First-principles data

aluminum nitride, complex of S on the N site and Zr on the Al site (S_N–Zr_Al), charge 0, spin 1, about C3v symmetry, nucleus: Al with 4 N at 1.89 to 1.92 Å, 4.38 Å from the atom with the most spin by HSE06 (remark: the isotropic part lacks core polarization) => isotropic hyperfine parameter a for ²⁷Al -2.61 MHz, b(²⁷Al) = (A∥ − A_iso)/2 -0.12 MHz
alpha-aluminum oxide, complex of Cl on the O site and Si on the Al site (Cl_O–Si_Al), charge -1, spin 1/2, about C1 symmetry, nucleus: Al with 5 O at 1.80 to 1.99 Å and 1 Cl at 2.13 Å, 4.49 Å from the atom with the most spin by HSE06 (remark: the isotropic part lacks core polarization) => isotropic hyperfine parameter a for ²⁷Al 21.8 MHz, b(²⁷Al) = (A∥ − A_iso)/2 1.39 MHz